Crystal  Symmetry  System  Theory  Remark  Result
pseudomorphic Re on bare TaC(100)  -  -  RPBE  the same calculation in r2SCAN+rVV10 missed its lab check on wetting  formation energy per atom of monolayer 1 relative to the unstrained bulk metal (negative = wetting) 1.82 eV; film growth energy per atom for monolayer 2, referenced to the relaxed bulk metal -0.50 eV; film growth energy per atom for monolayer 3, referenced to the relaxed bulk metal 0.33 eV; excess surface energy of the monolayer-covered substrate over the bare substrate, bulk-metal reference 2.94 J/m^2; energy released per atom on forming the first monolayer from free gas-phase atoms (positive if exothermic) 5.22 eV
a-InGaZnO4 at a low density of 5.53 g/cm³  -  O atom (bonded to 3 In; 3.25 Å from the defect) at interstitial H (charge -1; as a hydroxyl; nearest metals Ga at 2.4 Å, Zn at 2.5 Å, In at 3.1 Å, Ga at 3.4 Å and Zn at 3.6 Å)  HSE06 on r2SCAN geometries  such values missed their lab check; a learned potential made the glass; metals trap two of the electrons, and in HSE06 such forms are almost never as stable as charge +1; includes a lasting rearrangement of the glass; the sign means little, as η is near 1  nuclear quadrupole coupling constant C_Q of ¹⁷O 3.67 MHz
TiO2 in the rutile structure with Ti partially replaced by Ga and Ta (3 and 3, respectively, in 8 formula units)  -  1 SQS, σij = 0, SG Imm2, ideal rutile axes, a ≤ b  r2SCAN+rVV10  this method missed its lab check; undoped rutile TiO2 comes out much too soft  soft-mode wavenumber along a 66 1/cm; frequency of the b-polarised soft phonon 66 1/cm; frequency of the soft mode polarized along c 274 1/cm; fractional soft-mode contribution to ε_ion along a 0.12; fractional soft-mode contribution to ε_ion along b 0.12; ratio of the soft-mode dielectric strength to the ionic permittivity along c 0.12
bare (0001) face of ruthenium  -  reaction Ru(EtCp)2 → C14H17Ru* + H* (by C-H scission; Ru(EtCp)2 = bis(ethylcyclopentadienyl)ruthenium) at a full inhibitor layer of trimethoxy(propyl)silane (bound by Si(nPr)(OMe)3 → SiC6H15O3* + ½ H2; 1.9 per nm²), at a gas pressure of 10 Pa, in a 1.57 nm² simulation cell  transition-state theory on r2SCAN+rVV10  not checked against measurements; an unconfirmed saddle; assumes that the H is carried off; with estimated vibrations  base-10 logarithm of the per-site net rate in s⁻¹ at 150 °C, assuming no competing reactions -10.5; base-10 logarithm of the per-site net rate in s⁻¹ at 250 °C, assuming no competing reactions -8.8; base-10 logarithm of the per-site net rate in s⁻¹ at 350 °C, assuming no competing reactions -7.6
hafnium oxide  Pca21  V_{Hf} defect, spin magnetic moments of 0 and 1 μB in charge states -2 and -3, respectively, metastable in charge state -2  HSE06  a lower electronic state was found; one charge is never the lowest (negative U); the carrier changes its orbital on the way; one vibration describes it poorly; from an extrapolated curve; such barriers missed their lab check, and real ones can be far lower  classical electron-capture energy barrier from the crossing of the configuration-coordinate curves, initial charge -2 0.01 eV
loss of a C atom from CCCC* to the Mo(321) surface, leaving CCC* + C*  -  -  harmonic transition-state theory on optB88-vdW//rev-vdW-DF2  the same calculation in rev-vdW-DF2 missed its lab check on barriers; the saddle has no imaginary mode on a rigid slab  decadic logarithm of the forward rate coefficient in s⁻¹ at 200 °C 2.9; decadic logarithm of the forward rate coefficient in s⁻¹ at 300 °C 4.6; decadic logarithm of the forward rate coefficient in s⁻¹ at 400 °C 5.8; log10 of the reverse rate constant in s⁻¹ at 300 °C, per site at unit coverages 2.2
lanthanum oxide  P-3m1  A-type structure, in shear on (11-20) along [0001], other stresses relaxed  GGA-PBEsol  the indices depend on the axes' setting, which may be turned 180° about c from the usual one  Cauchy shear stress τ under 21% shear deformation 5.78 GPa; Cauchy shear stress τ under 24.5% shear deformation 5.82 GPa; Cauchy shear stress τ under 28% shear deformation 5.89 GPa; Cauchy shear stress τ under 31.5% shear deformation 5.97 GPa; Cauchy shear stress τ under 35% shear deformation 5.99 GPa; Cauchy shear stress τ under 36.8% shear deformation 5.97 GPa
Hf0.5Zr0.5O2 (polar orthorhombic, No. 29) doped with Gd and Ta on 6.25% and 6.25% of the cation sites respectively  -  σ = 0, Hf14Zr14Gd2Ta2O64 SQS (one configuration), monodomain, direction 1 = longest axis, direction 3 = +P defined from the fluorite structure  GGA-PBEsol  not checked against measurements  piezoelectric modulus e33 -1.49 C/m²; piezoelectric modulus e31 -1.64 C/m²; piezoelectric modulus e32 -1.57 C/m²; piezoelectric modulus e15 -0.24 C/m²; piezoelectric modulus e24 0.76 C/m²
CH3CHCH* ⟶ CH2CHCH* + H* at the Si-terminated (011) facet of RhSi (MnP structure type, lattice constants b < a < c)  -  -  harmonic transition-state theory on RPBE//rev-vdW-DF2  -  decadic logarithm of the forward rate coefficient in s⁻¹ at 200 °C 0.3; decadic logarithm of the forward rate coefficient in s⁻¹ at 300 °C 2.3; decadic logarithm of the forward rate coefficient in s⁻¹ at 400 °C 3.7; log10 of the reverse rate constant in s⁻¹ at 300 °C, per site at unit coverages 5.6
clean Ge(001)-2×1 at an in-plane strain of +1.5%  -  reaction SiH3CH3(g) → SiH2CH3* + H* (dissociative adsorption) at the two atoms of one dimer (bare Ge and bare Ge), surface supercell of 2.64 nm²  r2SCAN+rVV10  this method missed its lab check on barriers  activation energy from the adsorbed state 0.58 eV; transition-state energy relative to the separated reactants 0.06 eV; reverse activation energy 1.68 eV; energetic span of the reaction path (largest rise from any state to a later one) 0.58 eV
hydrogen-terminated 4H-SiC(0001) surface with one H bonded to each topmost Si  -  reaction Si-H* + MoOCl4 → Si-(MoOCl4·H)*, supercell area of 0.98 nm²  r2SCAN+rVV10  on the hexagonally stacked one of this polytype's two terraces  length of the H-Mo bond created by the reaction, measured in the product 1.64 angstrom; length of the O-Si bond created by the reaction, measured in the product 1.68 angstrom
Ge-O bond breaking by H2O2(aq), without O-O scission, in SiGe modeled as a GeH2(SiH3)-OH cluster  -  extra explicit waters: 3, etchant: 1 M, mechanism: associative  LC-ωPBE-D3(BJ)/SMD//B3LYP-D4  this method missed its lab check  reactant-complex free energy at 25 °C, referenced to the free reactants 22.1 kJ mol⁻¹; free energy of TS1 with respect to the isolated reactants at 25 °C (Ge–O formation with 2 H transfers) 90.8 kJ mol⁻¹; Gibbs energy of the addition intermediate at 25 °C measured from the isolated reactants 90.6 kJ mol⁻¹; ΔG‡ of TS2 (Ge–O scission with 2 H transfers, 25 °C) measured from the separated reactants 93.1 kJ mol⁻¹; product-complex free energy at 25 °C, referenced to the free reactants 23.2 kJ mol⁻¹
single Cl atom adsorbed on W(110)  -  -  r2SCAN+rVV10  this method missed its lab check on barriers  adatom migration barrier for hopping in the most favourable direction 0.220 eV
the reaction SiH3CH2CHCH2* → CH2CHCH2* + SiH3* on Si-terminated PtSi(011) (axes b < a < c)  -  -  harmonic transition-state theory on optB88-vdW//rev-vdW-DF2  the same calculation in rev-vdW-DF2 missed its lab check on barriers  decadic logarithm of the forward rate coefficient in s⁻¹ at 200 °C 2.3; decadic logarithm of the forward rate coefficient in s⁻¹ at 300 °C 4.2; decadic logarithm of the forward rate coefficient in s⁻¹ at 400 °C 5.6; log10 of the reverse rate constant in s⁻¹ at 300 °C, per site at unit coverages -0.1; log10 of the reaction probability per incident gas molecule at 300 °C -0.1
acetic acid adsorbed on amorphous SiO2 with 4.1 F per nm²  -  molecular adsorption, coverage 0.69 nm⁻²  ωB97M-V//r2SCAN+rVV10  not checked against measurements; one small patch, and a learned potential made the glass; the surface is metastable, as it has a lower form  adsorption energy, negative when adsorption is favourable -0.70 eV
LaAu2  P6/mmm  relaxed using the r2SCAN functional  r2SCAN + Boltzmann transport with a constant mean free path  not checked against measurements; the lattice has imaginary phonons at 295 K in one or more functionals  three-axis average of the transverse orbital MR at a field-mean free path product of 100 T nm 1.0 %; three-axis average of the transverse orbital MR at a field-mean free path product of 1000 T nm 36 %; longitudinal orbital magnetoresistance Δρ/ρ at Bℓ = 100 T nm, averaged over three axes 0.43 %; longitudinal orbital magnetoresistance Δρ/ρ at Bℓ = 1000 T nm, averaged over three axes 8.4 %
reaction MoHCp2* → MoCp2* + H* on Si-terminated Mo3Si(110)  -  -  harmonic transition-state theory on optB88-vdW//rev-vdW-DF2  the same calculation in rev-vdW-DF2 missed its lab check on barriers  decadic logarithm of the forward rate coefficient in s⁻¹ at 200 °C 9.8; decadic logarithm of the forward rate coefficient in s⁻¹ at 300 °C 10.6; decadic logarithm of the forward rate coefficient in s⁻¹ at 400 °C 11.2; log10 of the reverse rate constant in s⁻¹ at 300 °C, per site at unit coverages 11.5
2H-MoS2  P63/mmc  vacancy of Mo next to a vacancy of S, 2H polytype, at the measured lattice, charge 0, atom: S with 2 Mo at 2.35 to 2.36 Å, 2.5 Å from the defect  HSE06 ΔSCF on r2SCAN geometries  such values missed their lab check, which had only other elements  S 2p BE shift vs. pristine crystal -1.13 eV
amorphous Al2O3/amorphous InGaZn4O7 heterostructure  -  O atom (bonded to 3 Al at 1.77 to 1.92 Å; 5.0 Å into the amorphous Al2O3 from the interface) in a stack  r2SCAN ΔSCF on HSE06 geometries  atoms' shifts narrowly missed their lab check; one small model of the interface; includes this model's interface dipole  O 1s XPS peak shift towards higher binding energy from the average position inside the amorphous InGaZn4O7 0.19 eV
gas-phase addition pathway from MoOCl4 + BH3 to MoH(BH2O)Cl4  -  -  transition-state theory with Eckart tunneling on r2SCAN-D4//ωB97X-D3(BJ)  not checked against measurements; one step's saddle wasn't found in DFT; may be far slower at low pressure  common logarithm of the high-pressure limiting rate coefficient in cm³ molecule⁻¹ s⁻¹ at 100 °C -12.7; common logarithm of the high-pressure limiting rate coefficient in cm³ molecule⁻¹ s⁻¹ at 200 °C -12.8; common logarithm of the high-pressure limiting rate coefficient in cm³ molecule⁻¹ s⁻¹ at 300 °C -12.7; common logarithm of the high-pressure limiting rate coefficient in cm³ molecule⁻¹ s⁻¹ at 400 °C -12.7
adsorbate-free Cu (100) facet  -  O atom (in ClMoO2; bonded to Mo, and to Cu of the surface) of reacted MoO2Cl2 (split into ClMoO2 (on Cu) and Cl (on Cu)), adsorbate coverage of 0.99 per nm²  r2SCAN on r2SCAN+rVV10 geometries  other products may be lower  ground-state QTAIM charge of O -0.89 e; Bader charge on O in the core-hole state, including the charge of the hole -0.65 e; Bader electron gain ΔN of the adsorbate in response to core ionization (overestimates the transferred charge) 0.89
unsupported (-111) nanosheet comprising 5 cationic layers of m-ZrO2 (P21/c)  -  added O coverage of 1 per 44 Å² on each face, bound as peroxide  r2SCAN+rVV10  not checked against measurements; the k-mesh can miss a band edge  χ (bulk CBM, two-surface average) 3.23 eV
interface between SiO2 and Si(001)  -  Si dangling bond (backed by three Si, a model of the Pb1 centre) near the interface, 0.6 Å into the Si from interface 2, total charge 0, reaction: Si-H + HF → Si-F + H2  r2SCAN + transition-state theory with a kT/h prefactor  one path at one site in one model; the products have a lower arrangement; not checked against measurements  zero-point-corrected log10 of the reverse reaction rate in s⁻¹ at 125 °C -11.9; zero-point-corrected log10 of the reverse reaction rate in s⁻¹ at 400 °C -1.5
interstitial B at the Σ7 (321)[-111] symmetric tilt grain boundary in CsCl-type RuAl  -  1.0 solute atoms per nm²  LAK + Landauer transport  the same calculation in r2SCAN missed its lab check on pure metals' clean boundaries; may not be converged  solute contribution to the specific grain boundary resistance 0.020 fΩ m²; resistance-area product 1.20 fΩ m²; mean probability of electron backscattering at the interface 62.1 %; conductance per area from the Landauer formula 0.5174 ×10¹⁵ S/m²